First-principles data

| crystal | symmetry | functional | remark | ΔH<sub>f</sub> [eV per atom] |
|---|---|---|---|---|
| TaCu<sub>2</sub> | I4/mmm | hybrid DFT (HSE06) | doubtful: it includes the strain energy of another functional's geometry | 0.2 |
| Ba2N2F | C2/c | DFT (LDA) | doubtful: it includes the strain energy of another functional's geometry | -1.9 |
| Sb<sub>3</sub>GaN<sub>2</sub>As<sub>2</sub> | Cmm2 | hybrid DFT (HSE06) | - | 0.5 |
| TaRuCu<sub>4</sub> | F-43m | AM05 | doubtful: it includes the strain energy of another functional's geometry | 0.0 |
| HfPt<sub>2</sub>S<sub>5</sub>Se | P3m1 | mBEEF | doubtful: it includes the strain energy of another functional's geometry | -0.8 |
| MgHgZn<sub>2</sub>O<sub>4</sub> | Pmm2 | DFT (PBEsol) | - | -1.4 |
| BaAuGe<sub>3</sub> | I4mm | DFT (LDA) | - | -0.6 |
| RhZnSn | F-43m | SCAN+rVV10 | - | -0.3 |
| InBi<sub>3</sub>Ta<sub>4</sub>O<sub>16</sub> | P1 | DFT (r2SCAN) | - | -2.4 |
| Sn<sub>7</sub>C | P-43m | AM05+SOC | - | 0.4 |
| Au4CaSb2 | R-3m | r²SCAN+rVV10 | - | -0.3 |
| NaLi<sub>2</sub>YAs<sub>2</sub> | P-3m1 | DFT (LDA) | - | -1.0 |